Q: What does GGA-PBEsol give for HfMoC in P3m1 (remark: without LO-TO splitting)?
A: The maximum zone-center phonon frequency (no LO-TO splitting) is 632 cm⁻¹.

Q: What does r²SCAN give for Na₂Zn in I4/mcm (remark: without LO-TO splitting)?
A: The maximum zone-center phonon frequency (no LO-TO splitting) is 229 cm⁻¹.

Task: estimate the LDA result for rock-salt TiC in Fm-3m (at 3 GPa) (remark: without LO-TO splitting).
Answer: maximum zone-center phonon frequency (no LO-TO splitting) 564 cm⁻¹

Task: estimate the SevenNet-0 (machine-learned potential) result for InAuPdSn in P3m1 (remark: without LO-TO splitting).
Answer: maximum zone-center phonon frequency (no LO-TO splitting) 148 cm⁻¹